Computed values

low-density a-InGaZnO4 (ρ = 5.24 g/cm³), metal with a share of the trapped electrons at interstitial H (charge -1; with two electrons trapped on metals)
functional: LAK ΔSCF on r2SCAN geometries
remark: not checked against measurements; a learned potential made the glass; some sites may ionize in a larger cell; some sites aren't minima in HSE06; most sites include a lasting rearrangement of the glass; most sites are probably less stable than at charge +1
1σ of the In 3d CLS (N = 35 sites with In as that atom): 0.38 eV

amorphous 3:1:2 indium-gallium-zinc oxide, metal atom (of those within 4 Å) whose 1s level changes most at an O vacancy (charge +2)
functional: HSE06 ΔSCF on r2SCAN geometries
remark: not checked against measurements; a learned potential made the glass; some sites include a lasting rearrangement of the glass
1σ of the In 3d CLS (N = 12 sites with In as that atom): 0.25 eV
1σ of the Zn 2p CLS (N = 9 sites with Zn as that atom): 0.20 eV